Calculated properties

Ruddlesden-Popper Sr2ZrO4 [I4/mmm]
functional: r2SCAN+rVV10
calculated band-gap energy: 3.78 eV

NaVMoO6 [Cm]
functional: r2SCAN
incompressibility: 59 GPa

ScIrSi [Pnma]
functional: r2SCAN
rigidity modulus: 98 GPa
elastic modulus (E): 249 GPa

ZrFeIr4 [I4/mmm], double counting: fixed, kelvin: 600
functional: PBEsol+DMFT at 600 K with a fixed double counting
magnetic-ion contribution to the states at the poorer edge of the DMFT gap (0 if there is no gap or a wide band sets it): 0.0 %